Computed values

At the r²SCAN level, intermetallic Sr$_2$Mg$_2$Pd [C2/c, no. 15] shows a bulk modulus B$_0$ of 29 GPa.
At the r²SCAN level, Rh2NbAl [P4/mmm] shows a bulk modulus B$_0$ of 228 GPa.
According to r²SCAN, ZrAgB (zirconium silver boride) [Cmcm, no. 63] has a bulk modulus B$_0$ of 157 GPa.
At the r²SCAN level, Er$_3$BeCrS$_7$ (erbium beryllium chromium sulfide) [P6$_3$, no. 173] shows a bulk modulus B$_0$ of 59 GPa.
At the r²SCAN level, ScNbSnC [P63mc] shows a bulk modulus B$_0$ of 135 GPa.
According to r²SCAN, CuMnTeS [R3m, no. 160] has a bulk modulus B$_0$ of 59 GPa.
According to r²SCAN+rVV10, C$_{14}$H$_{14}$Mn$_2$N$_2$O$_{16}$P$_2$ [P-1, no. 2] has a bulk modulus B$_0$ of 38 GPa.
At the r²SCAN+rVV10 level, C$_{22}$H$_{18}$Cu$_4$I$_4$N$_4$S$_2$ [P-1, no. 2] shows a bulk modulus B$_0$ of 13 GPa.
At the r²SCAN+rVV10 level, Al$_2$Te$_5$ (aluminum telluride) [C2/m, no. 12] shows a bulk modulus B$_0$ of 20 GPa.
According to r²SCAN, intermetallic Y$_4$ZnAl$_3$ [P4/mmm, no. 123] has a bulk modulus B$_0$ of 66 GPa.
At the r²SCAN level, intermetallic La$_2$PdPtZn$_4$ [Amm2, no. 38] shows a bulk modulus B$_0$ of 78 GPa.
At the r²SCAN level, Cs$_2$U$_3$O$_8$(TeO$_3$)$_2$ [P-1, no. 2] shows a bulk modulus B$_0$ of 24 GPa.
According to r²SCAN+rVV10, Bi$_2$O$_2$(C$_4$O$_4$) [C2/m, no. 12] has a bulk modulus B$_0$ of 48 GPa.
According to r²SCAN, intermetallic Nb$_3$W$_2$Mo$_2$ [R-3m, no. 166] has a bulk modulus B$_0$ of 244 GPa.
According to r²SCAN+U, LiMnVF6 [P42nm] has a bulk modulus B$_0$ of 76 GPa.
At the r²SCAN level, intermetallic LaPd$_5$Au$_2$ [I4/mmm, no. 139] shows a bulk modulus B$_0$ of 135 GPa.